Computed values

LDA run on ClSbSe, ultrathin sheet finished: electron affinity = 5.06 eV
r2SCAN+D3(BJ) run on Br6Li2Pt in P-31m, ultrathin sheet, 3 monolayers finished: electron affinity = 5.25 eV
HSE12 run on GeTe2 (germanium ditelluride) in I-42d, (110) face, 10.3 Å slab finished: electron affinity = 4.57 eV
HSE06 run on CdPb4S5 in I4/m, (001) face, 8.8 Å slab finished: electron affinity = 3.13 eV
r2SCAN run on Sr2LuNbO6 in P21/c, (010) surface, 5.8 Å film finished: electron affinity = 1.45 eV
SOGGA run on CrI6LiRb2, slab cut parallel to the (10-10) plane, about 14 Å thick, orientation given in the ordered crystal's axes, with bromine in place of the outermost iodine finished: electron affinity = 3.87 eV
HSE12 run on MgPb2Se4Sn in C2/m, (010) face, 10.4 Å slab finished: electron affinity = 3.90 eV
N12 run on CrF8Sc2 in C2/m, (110) face, 15.3 Å slab finished: electron affinity = 5.08 eV
HSE06@PBE run on Ca2NBr (calcium nitride bromide) in R-3m, (11-20) face, 7.3 Å slab finished: electron affinity = 1.68 eV
EV93 run on Ba2HPPd in P2_1/m, (010) face, 8.8 Å slab finished: electron affinity = 1.37 eV
r2SCAN run on Hg2S3SeZn2 in Cm, (010) face, 8.0 Å slab finished: electron affinity = 4.30 eV
optB88-vdW run on KAuBr3, (100) film, about 11 Å thick (on the ordered crystal's own axes), with Cl for the outermost Br finished: electron affinity = 5.13 eV
PBEsol run on YbVO4 (ytterbium orthovanadate) in I4_1/amd, (100) face, 10.5 Å slab (remark: 4f levels left out) finished: electron affinity = 4.75 eV
MS1 run on TiCl2 (titanium dichloride) in Fmm2, ultrathin sheet, 4 monolayers finished: electron affinity = 3.24 eV
PBEsol run on orthorhombic magnesium tin nitride, (100) face, 8.9 Å slab finished: electron affinity = 4.49 eV
r2SCAN+D3(BJ)-ATM run on ordered K0.5Na0.5C in Pnma, (010) face, 5.4 Å slab finished: electron affinity = 0.59 eV
HISS run on GaNO2Zn2 in Cmc2_1, (100) face, 14.4 Å slab finished: electron affinity = 3.15 eV
PBEsol run on HfTi2GeO8 in Immm, (010) surface, 9.7 Å film finished: electron affinity = 5.85 eV
r2SCAN run on BaIS in C2/m, (010) face, 9.5 Å slab finished: electron affinity = 2.78 eV
LDA run on In3Al2P4Sb in R3m, (11-20) surface, 8.3 Å film finished: electron affinity = 4.26 eV
HISS run on HfZrSnSe6, sheet finished: electron affinity = 5.67 eV
r2SCAN+rVV10 run on KScSe2 in R-3m, (11-20) surface, 7.9 Å film finished: electron affinity = 2.72 eV
HSE06 run on PbSnPo2 in R-3m, (10-10) surface, 8.0 Å film finished: electron affinity = 3.93 eV
r2SCAN run on CdPbS3Sn in P3m1, (11-20) face, 4.0 Å slab finished: electron affinity = 3.05 eV